Computed values

r2SCAN run on Mg4AuIn2 (#139) finished: mean Bader basin volume (Mg) = 7.9 Å³, mean Bader basin volume (Au) = 49.8 Å³, mean Bader basin volume (In) = 36.9 Å³
r2SCAN run on Ta6FeAl (#200) finished: mean Bader basin volume (Ta) = 17.7 Å³, mean Bader basin volume (Fe) = 15.7 Å³, mean Bader basin volume (Al) = 13.4 Å³
r2SCAN run on TaZnGa2 (I-4m2) finished: mean Bader basin volume (Ta) = 16.2 Å³, mean Bader basin volume (Zn) = 14.0 Å³, mean Bader basin volume (Ga) = 15.8 Å³
r2SCAN run on GdAl (Cmcm) finished: mean Bader basin volume (Gd) = 21.5 Å³, mean Bader basin volume (Al) = 26.3 Å³
r2SCAN run on UFe2Si2 (I4/mmm) finished: mean Bader basin volume (U) = 19.9 Å³, mean Bader basin volume (Fe) = 12.9 Å³, mean Bader basin volume (Si) = 16.2 Å³
r2SCAN run on K3Au5In (#74) finished: mean Bader basin volume (K) = 20.6 Å³, mean Bader basin volume (Au) = 28.1 Å³, mean Bader basin volume (In) = 31.4 Å³
r²SCAN+rVV10 run on Ba2AgGaSe5 (#36) finished: mean Bader basin volume (Ag) = 21.0 Å³, mean Bader basin volume (Ba) = 26.8 Å³, mean Bader basin volume (Ga) = 14.5 Å³, mean Bader basin volume (Se) = 32.1 Å³
r2SCAN run on SrNi4Ge2 (I4/mcm) finished: mean Bader basin volume (Sr) = 17.1 Å³, mean Bader basin volume (Ni) = 12.9 Å³, mean Bader basin volume (Ge) = 17.2 Å³
r2SCAN run on Pb2OClF (Cmme) finished: mean Bader basin volume (Pb) = 23.2 Å³, mean Bader basin volume (O) = 13.8 Å³, mean Bader basin volume (Cl) = 30.8 Å³, mean Bader basin volume (F) = 14.2 Å³
r2SCAN run on Y2CuGe (#38) finished: mean Bader basin volume (Y) = 17.2 Å³, mean Bader basin volume (Cu) = 25.9 Å³, mean Bader basin volume (Ge) = 29.9 Å³
r2SCAN run on O3-type NaVS2 finished: mean Bader basin volume (Na) = 8.8 Å³, mean Bader basin volume (V) = 9.9 Å³, mean Bader basin volume (S) = 26.8 Å³
r2SCAN run on YPd2ZnGa2 (#164) finished: mean Bader basin volume (Y) = 16.4 Å³, mean Bader basin volume (Pd) = 20.3 Å³, mean Bader basin volume (Zn) = 12.7 Å³, mean Bader basin volume (Ga) = 17.9 Å³
r2SCAN run on Ru2ZnSi (Cmcm) finished: mean Bader basin volume (Ru) = 16.4 Å³, mean Bader basin volume (Zn) = 11.2 Å³, mean Bader basin volume (Si) = 9.4 Å³
r²SCAN+rVV10 run on C14H11N3S (#5) finished: mean Bader basin volume (C) = 10.7 Å³, mean Bader basin volume (H) = 5.9 Å³, mean Bader basin volume (N) = 12.8 Å³, mean Bader basin volume (S) = 29.7 Å³
r2SCAN run on Ti5MnCo6 (#65) finished: mean Bader basin volume (Ti) = 9.7 Å³, mean Bader basin volume (Mn) = 12.3 Å³, mean Bader basin volume (Co) = 16.0 Å³
r2SCAN run on MoMnCo4 (#216) finished: mean Bader basin volume (Mo) = 15.1 Å³, mean Bader basin volume (Mn) = 11.3 Å³, mean Bader basin volume (Co) = 11.5 Å³